First-principles data

Q: What does r²SCAN give for a cobalt dopant on a silver site in AgNaO (No. 67) (on 1 of 8 sublattice sites)?
A: The substitutional energy is -0.3 eV.

Q: What does HSE06 give for a neutral native ruthenium interstitial in In3RuY2 (No. 194) (periodic cell with 36 atoms)?
A: The DOS near EF (about ±0.4 eV) is 0.403 states/eV per atom.

Q: What does LDA give for SnCuSb2(110) surface (No. 122) (thickness t = 4.3 Å) (remark: doubtful)?
A: The DOS near EF (about ±0.2 eV) is 0.749 states/eV per atom.

Q: What does HSE06 give for Zn2Cd3MgTe5S (No. 8)?
A: The formation energy is -0.7 eV per atom.

Q: What does r²SCAN give for a palladium dopant on a nickel site (next to 2 Au and 10 Ni) in AuNi8 (No. 139) (4.17% Pd doping)?
A: The DOS near EF (about ±0.4 eV) is 1.163 states/eV per atom, the spin polarization P close to the Fermi level is -75.30 %, the total spin moment per cell is 17.82 μB and the maximum local spin moment is 0.838 μB.

Q: What does LDA give for Ga4Y3La (No. 123)?
A: The DOS near EF (about ±0.4 eV) is 0.551 states/eV per atom.

Q: What does r2SCAN+rVV10 give for a vanadium dopant on a tin site in SnCa2O4 (No. 55) (on 1 of 4 sublattice sites)?
A: The substitutional energy is -2.0 eV.

Task: estimate the HSE06 result for Cd2Ge2PSb3 (No. 5).
Answer: calculated band gap Eg 0.4 eV

Task: estimate the HSE06 result for Zn2Cu4Y(101) surface (No. 139) (thickness t = 11.6 Å).
Answer: calculated band gap Eg 0.0 eV

Task: estimate the r²SCAN result for a neutral zinc antisite on the scandium site in CrZnScO4 (No. 74) (periodic cell with 28 atoms) (remark: doubtful).
Answer: total spin moment per cell 0.320 μB and maximum local spin moment 2.425 μB

Task: estimate the HSE06 result for a sulfur dopant on an iodine site in ordered NaBr0.25I0.75 (No. 221) (on 1 of 12 sublattice sites).
Answer: calculated widest DOS gap near the Fermi level EF 2.908 eV, calculated gap between the highest occupied and lowest unoccupied levels 1.790 eV, total spin moment per cell 1 μB and maximum local spin moment 0.497 μB

Q: What does HSE06 give for a neutral vacant silver site in AgScSe2 (No. 113) (pure-element reservoirs, 32-atom supercell) (remark: doubtful: it includes the strain energy of another functional's geometry)?
A: The defect formation enthalpy ΔHf is 0.9 eV.

Task: estimate the r2SCAN+D3(BJ)-ATM result for MoNb5Ti2(100) surface (No. 139) (thickness t = 4.6 Å).
Answer: DOS near EF (about ±0.2 eV) 1.336 states/eV per atom

Task: estimate the r2SCAN+D3(BJ) result for a tellurium dopant on an iodine site in AgBa2O6I (No. 148) (on 1 of 4 sublattice sites) (remark: doubtful).
Answer: total spin moment per cell 0.407 μB and maximum local spin moment 0.103 μB

Task: estimate the r2SCAN+D3(BJ)-ATM result for CdZn4S2Se3 (Imm2) (remark: doubtful: it includes the strain energy of another functional's geometry).
Answer: formation energy -0.9 eV per atom

Task: estimate the HSE06 result for In2AlAs3 (C2221).
Answer: calculated widest DOS gap near the Fermi level EF 1.159 eV and calculated gap between the highest occupied and lowest unoccupied levels 1.159 eV